formula; space group; system; functional; remark; result
bare Ru(0001) surface; -; "C atom (bonded to O and 2 C, and to Ru of the surface; one of 2 alike) of intact adsorbed 2,2,6,6-tetramethyl-3,5-heptanedione (enol), coverage 0.63 per nm²"; RPBE ΔSCF on r2SCAN+rVV10 geometries; not checked against measurements; core-level C 1s binding-energy shift (relative to C bonded to O and 2 C in gaseous Hthd, a mean over 2 such atoms, after adding the adsorbate-free surface's work function) -2.17 eV
amorphous mixed oxide of indium, gallium and zinc in the atomic proportions 1:4:1; -; "O atom (bonded to 2 Ga and 1 Zn; 2.99 Å from the defect) at an O vacancy holding one H (charge -1; as H on metal; the missing O was bonded to 1 In, 2 Ga and 1 Zn; nearest metals Ga at 1.7 Å, Zn at 2.1 Å, In at 2.3 Å, Ga at 2.6 Å and Ga at 3.4 Å)"; r²SCAN; "such values missed their lab check; a learned potential made the glass; metals trap two of the electrons, and in HSE06 such forms are almost never as stable as charge +1; includes a lasting rearrangement of the glass; the sign means little, as η is near 1"; "¹⁷O quadrupolar coupling constant C_Q -3.17 MHz; EFG asymmetry parameter η 0.93"
α-cristobalite SiO2(101) with a single-silanol density of 4.9 nm⁻²; -; band of the symmetric C-H stretch of CH3 bonded to Si (3 modes per cell) at the reacting site before the step O-SiMe3* + ZrCl4 → O-ZrCl3* + SiMe3Cl (earlier: SiMe3(NMe2) binds at O-H and loses NMe2 as HNMe2), 1.6 nm² cell; r2SCAN+rVV10; not checked against measurements; IR intensity per cell from the dynamic dipole normal to the surface 2.1 km/mol
antipolar orthorhombic (Pbca) Hf0.5Zr0.5O2 doped with 6.25 cat.% Lu, charge-compensated by oxygen vacancies on 1.56% of the O sites; -; clamped to the polar phase's (001) plane at -2% biaxial strain, in its own lowest orientation, one quasi-random Hf15Zr15Lu2O63 cell; r2SCAN+rVV10; not checked against measurements; energy above the polar Pca2_1 film -45.0 meV per formula unit
ordered Ga0.75Al0.25P; P-43m, no. 215; substitutional cerium impurity at the aluminum site, an ordered alloy, in the growth that favours it most, with chemical potentials relative to the elements of -3.47 eV for Ce and -1.4 eV for Al; r2SCAN with HSE06 band edges; "the defect may not keep this charge in a larger cell; not checked against measurements"; "charge-state +2 formation energy (E_F at the VB maximum) 3.15 eV; charge-state -2 formation energy (E_F at the VB maximum) 8.40 eV"
SiH4* dissociation to SiH3* + H* on the (112) face of Si-terminated tetragonal WSi2 carrying 4.0 N(CH3)2 per nm²; -; 1.24 nm² cell; rev-vdW-DF2; not checked against measurements; energy change of the surface reaction, each species adsorbed on its own -0.65 eV
aqueous reaction HfF3-NHHf(OH)3 + F⁻ (Hf–N cleavage, cluster model of an oxidized Hf nitride surface); -; 3 further explicit waters, etchant at 1 mol/L, a path on which the metal first binds the new group; ωB97M-V/C-PCM//B3LYP-D4; "this method missed its lab check; the metal has fewer neighbors than in many solids, so may react far more easily than its film; the metal may hold too few waters; ωB97M-V's barriers on metals are below measured ones; forms with a further bridge, which can be much lower, were left out"; "activation free energy at 25 °C (largest rise from the reactants or any earlier minimum) 114.9 kJ/mol; log10 of the per-bond transition state theory rate in s⁻¹ at 25 °C in 1 M etchant -7.3"
MgO; Fm-3m; Li on Mg's site next to N on O's site, charge +1, spin 1/2, about C1 symmetry, nucleus: Li with 1 N at 1.90 Å and 5 O at 1.92 to 2.30 Å, part of the defect, 1.9 Å from the atom with the most spin; HSE; this charge is never the stable one; "⁷Li Fermi contact coupling A_iso -2.36 MHz; anisotropic ⁷Li hyperfine constant b (A∥ = a + 2b) 2.62 MHz; quadrupole coupling constant χ(⁷Li) 0.18 MHz; Voronoi spin population of the atom -0.002 electrons; local p-channel spin population (PAW-sphere projection) -0.001 electrons"
scandium substituting for hafnium near the interface of amorphous HfO2 on amorphous SiO2; -; 0.0 Å into the amorphous HfO2 from interface 2, at a site bonded to 7 O; HISS; "one site in one model; a metastable level in HSE06; involves a charge at which the stack's own anions bond to each other; the same calculation in HSE06 missed its lab check"; (+1/0) charge transition level above the a-HfO2 VBM 1.40 eV
amorphous In-Ga-Zn oxide (In:Ga:Zn = 3:1:1); -; "Zn atom (bonded to 5 O; to 4 O without the defect; 3.70 Å from the defect) at an O vacancy holding one H (charge -1; as H on metal; the missing O was bonded to 3 In and 1 Ga; nearest metals Ga at 1.6 Å, In at 1.8 Å, In at 2.3 Å, In at 2.7 Å and In at 3.4 Å)"; HSE06 on r2SCAN geometries; "such values missed their lab check; a learned potential made the glass; metals trap two of the electrons, and in HSE06 such forms are almost never as stable as charge +1"; C_Q(⁶⁷Zn) 31.6 MHz
wurtzite GaN; P63mc, no. 186; defect pair of a substitutional magnesium impurity at the gallium site and a substitutional boron impurity at the gallium site, charge 0, spin 1/2, about C1 symmetry, nucleus: B with 3 N at 1.48 to 1.55 Å, part of the defect, 2.79 Å from the atom with the most spin; DD-PBE0 on HSE06 geometries; -; "¹¹B Fermi contact term A_iso -0.48 MHz; axial part b of the boron-11 hyperfine tensor (where A∥ = a + 2b) 0.61 MHz; C_Q(¹¹B) 3.58 MHz; Voronoi spin population of the atom -0.001 electrons"
OH-terminated Si(111) (one OH per surface Si atom); -; band of the bend of OH bonded to Hf and Si (2 modes per cell) at the reacting site after the step O-H* + HfCl4 → O-HfCl3* + HCl, 1.2 nm² cell; GGA-PBEsol; "an idealized termination; the product may have lower forms"; intensity-weighted centroid of the harmonic frequencies 988 cm⁻¹
the reaction N2H4* → 2 NH2* on Rh(211) precovered with 1.7 (MeCp) per nm²; -; 1.78 nm² cell; harmonic transition-state theory on optB88-vdW//rev-vdW-DF2; "the same calculation in rev-vdW-DF2 missed its lab check on clean surfaces' barriers; the layer has a lower arrangement that the search missed"; "base-10 logarithm of the forward reaction rate constant in s⁻¹ at 200 °C 9.5; base-10 logarithm of the forward reaction rate constant in s⁻¹ at 300 °C 10.1; base-10 logarithm of the forward reaction rate constant in s⁻¹ at 400 °C 10.6; log10 k_b (s⁻¹ per site, unit coverages) at 300 °C -10.6"
single Al adatom at an A-type step on Al(111) with W in every other edge site; -; -; RPBE; "the same calculation in r2SCAN+rVV10 missed its lab check on metal adatoms; the adatom is metastable, as it's lower once it enters or rearranges the surface; probably depends on the cell's size; the added element's arrangement is assumed"; adsorption energy at the step foot, relative to the free atom (negative = bound) -3.501 eV
O vacancy with added 2 H near the interface of SiO2 on Si(001) (model 2); -; 0.8 Å into the Si from interface 1; HSE; "one site in one model; shallow levels aren't counted"; defect charge stable across the Si bandgap 0.00 e
N vacancy plus F close to the interface between Si3N4 and a polar face of GaN; -; 6.0 Å into the GaN from interface 2, the N face, (000-1), of GaN against Si3N4; r²SCAN; "one site in one model; not checked against measurements"; "dissociation energy for release of a free F atom, defect charge q = +1 in both initial and final states 3.94 eV; dissociation energy for release of a free F atom, defect charge q = 0 in both initial and final states 4.60 eV; E_bind(F) (relative to the isolated atom, ε_F at the VBM of GaN, positive if exothermic) 6.22 eV; energy released on binding a free F atom with the Fermi level in the middle of the GaN band gap 5.04 eV; E_b vs. free F atom (E_F = E_c of GaN, > 0 if bound) 4.54 eV"
substitutionally W-doped Zn2SnO4 (P4122) (12.5% of Zn sites, 3.1×10²¹ cm⁻³); -; periodic array of neutral dopants, site beside 6 O, at the undoped r2SCAN lattice, site symmetry 2, no spin-orbit coupling; HSE06 on r2SCAN geometries; not checked against measurements; "shift ΔE of the lowest CBM-derived majority-spin level upon doping -0.853 eV; spectral weight (lowest level of the split CB edge, majority spin) 7 %; change in energy on doping of the second-lowest component of the split majority-spin conduction band edge -0.370 eV; majority-spin spectral weight of the second-lowest level of the split bottom of the conduction band 41 %; doping-induced energy shift of the 3rd-lowest sublevel of the split conduction band edge, majority spin -0.317 eV; share of spectral weight in the third-lowest sublevel of the split CBM, majority spin 50 %"
CuCl2(001); -; top Cu atom (originally bonded to 4 Cl) carrying 2 SMe2, 1.67 nm² cell; r2SCAN+rVV10; "a lower magnetic state may exist; a state may be metastable"; "Bader charge of the Cu atom 0.87 e; total Bader charge on the ligands 0.52 e; Δz(Cu), outward positive 2.44 Å; shortest copper–surface bond length 2.30 Å; number of surface atoms still bonded to the Cu atom 3"
intermediate along the protonolysis pathway Pt(CH2CHCH2)2(g) + HI(g) → Pt(CH2CHCH2)I(g) + CH3CHCH2(g); -; singlet, whose only reacting bonds are the old Pt-C and the new Pt-I; PBE0-D3(BJ)//ωB97X-D3(BJ); not checked against measurements; ΔH(298 K) relative to separated reactants -32.0 kJ/mol
the aqueous reaction H3PO4 + [Si(O)(OSiH3)3]⁻ → [Si(O)(OSiH3)2(OP(O)(OH)2)]⁻ + SiH3(OH); -; undissociated molecules at 1 mol/L in pure water, no explicit solvent; r2SCAN-D4/SMD//B3LYP-D4; checked against only a few measurements; ΔG of reaction (25 °C) -63.3 kJ/mol
wet-etch step in which HBr in water breaks the Al-P bond of the AlP cluster model AlCl2(H2O)-PH2; -; 3 further explicit waters, etchant at 1 mol/L, its parts already together, a path on which the metal first binds the new group; r2SCAN-D4/SMD//B3LYP-D4; "this method missed its lab check; includes the metal's uptake of water; the metal may hold too few waters"; "Gibbs free energy of association of the separated reactants into the reactant complex at 25 °C 4.2 kJ/mol; free energy of activation for step 1 (hydrogen transfer) relative to the separate reactants at 25 °C 14.7 kJ/mol; ΔG(INT1) relative to the separated reactants, bond intact and no new ligand but water on the metal, 25 °C -86.4 kJ/mol; free energy of the second transition state (formation of the Al–Br bond) relative to the isolated reactants at 25 °C -39.7 kJ/mol; ΔG of the second intermediate vs. separated reactants (bond intact, new ligand other than H2O on the metal, 25 °C) -56.0 kJ/mol; G(TS3, Al-P breaking) − ΣG(isolated reactants) at 25 °C -50.0 kJ/mol"
amorphous InGaZnO4 (cooled at 270 K/ps); -; "In atom (neighbours O at 2.03, 2.07, 2.15, 2.22 and 2.27 Å; nearest metal Ga at 3.01 Å; 2.2 Å from the defect) at an O vacancy (charge +2; the missing O was bonded to 1 In, 1 Ga and 1 Zn; nearest metals Zn at 1.9 Å, In at 2.2 Å, Zn at 2.5 Å, Ga at 3.1 Å and Zn at 3.4 Å)"; r²SCAN; "such values missed their lab check, which had only other elements; a learned potential made the glass; includes a lasting rearrangement of the glass; the sign means little, as η is near 1"; "C_Q(¹¹⁵In) 274 MHz; EFG asymmetry parameter η 0.99"
α-Al2O3; -; defect pair of a substitutional magnesium impurity at the aluminum site and a substitutional germanium impurity at the aluminum site, charge -1, spin 1/2, about C3 symmetry; DD-PBE0 on HSE06 geometries; this charge is never the stable one; "total aluminum spin population 0.02 electrons; total germanium spin population 0.41 electrons; total magnesium spin population 0.00 electrons; total oxygen spin population 0.58 electrons"
4H-SiC; P63mc; Be on Si's site next to P on C's site, 4H polytype, charge 0, spin 1/2, on the hexagonal site of Si and the quasi-cubic site of C, about C1 symmetry, nucleus: C with 1 Be at 1.85 Å and 3 Si at 1.86 to 1.88 Å, 2.91 Å from the atom with the most spin; DD-PBE0 on HSE06 geometries; -; "carbon-13 contact hyperfine coupling 30.2 MHz; axial component b of the carbon-13 hyperfine tensor (A∥ = a + 2b) 16.9 MHz; Voronoi spin population of the atom 0.167 electrons"